DFT results

Crystal	Symmetry	Theory	Result
NpAmO5	C2/c, no. 15	DFT (r2SCAN)	shortest Np–O bond length 1.99 Å; shortest Am–O bond length 2.12 Å
Cs2KNpO5	Immm	DFT (r2SCAN)	shortest Np–O bond length 1.95 Å; shortest Cs–O bond length 3.01 Å; shortest K–O bond length 3.14 Å